First-principles data

With LAK ΔSCF on r²SCAN geometries, we obtain for an In atom (neighbours O at 2.11, 2.13, 2.16, 2.17 and 2.30 Å; H at 1.89 Å; nearest metal In at 3.16 Å; 1.89 Å from the defect) at interstitial H (charge -1; as H on metal; nearest metals In at 1.9 Å, In at 2.0 Å, In at 2.9 Å, In at 3.1 Å and In at 3.1 Å) in non-crystalline In2O3 (remark: not checked against measurements; a learned potential made the glass; usually not the lowest form at this charge; without the cell's charged background, about 0.2 eV higher per unit of positive charge) a core-level In 3d binding-energy shift (relative to its element's mean in the defect-free film) of -0.31 eV. With rev-vdW-DF2, we obtain for Mo(CO)6 adsorbed on CO-precovered Mo(110) with 4.6 CO per nm² (1.75 nm² of surface per periodic cell) a shortest bond from adsorbate Mo to surface Mo of 2.77 Å, a shortest bond from adsorbate C to surface Mo of 2.06 Å, a shortest bond from adsorbate O to surface Mo of 2.14 Å, a longest Mo-C bond length within the adsorbate of 2.41 Å and a longest C-O bond length within the adsorbate of 1.35 Å. Calculations on a 4-atom Ni cluster on Rh(111) (lowest form found, unreacted with the surface) with RPBE (remark: the same calculation in r2SCAN+rVV10 missed its lab check) yield a binding energy per atom against isolated adatoms (positive if bound) of 0.35 eV, an energy to detach one atom as an isolated adatom of 0.50 eV, an energy per atom relative to the bulk metal of 0.59 eV, a binding energy per atom against free atoms (positive if bound) of 3.55 eV and an energy to split into adsorbed clusters of 2 and 2 atoms of 0.82 eV. Calculations on the gas-phase reaction Ru(EtCp)Et(CO)2 + H2 → Ru(EtCp)H(CO)2 + C2H6 with r²SCAN-D4//PBE0-D3(BJ) (remark: not checked against measurements; oxidative addition wasn't searched) yield an activation enthalpy at 298 K (one step, from separated reactants) of 175.0 kJ/mol. With rev-vdW-DF2, we obtain for the reaction Al(N(CH3)2)(acac)* → Al(acac)* + N(CH3)2* on Al-terminated θ-CuAl2(001) (acac: acetylacetonate) (remark: this method puts whole depositions too far uphill; the surface itself rearranges) a reaction energy (each species adsorbed separately) of 0.68 eV. With optB86b-vdW on r²SCAN geometries, we obtain for Co migration by the vacancy mechanism in TaSi2 (P6222) (on Ta's site, paired with a vacancy of Ta) (remark: the same calculation in r2SCAN missed its lab check; an upper bound; a lower path may be missing) an activation energy of diffusion at a fixed vacancy concentration of 4.88 eV. With PBE0-D3(BJ)/SMD//B3LYP-D4, we obtain for the aqueous cleavage of the Ge-Ge bond of Ge(GeH3)(OH)2-GeH3 (a cluster model of germanium) by NH3 (3 further explicit waters, etchant at 1 mol/L, direct path with no adduct) (remark: this method missed its lab check; the change with temperature is unreliable; ωB97M-V's barriers for Ge and SiGe are far above those from measured etch rates) a log10 of the Eyring rate per bond in s⁻¹ (80 °C, 1 mol/L of etchant) of -6.8. With ωB97M(2)//PBE0-D3(BJ), we obtain for the gas-phase reaction cyclo[C(CH3)CH2CH2CH2CH] → cyclo[C(CH3)CH2CH2CHCH] + H (remark: not checked against measurements) a reaction enthalpy at 298 K of 354.3 kJ/mol.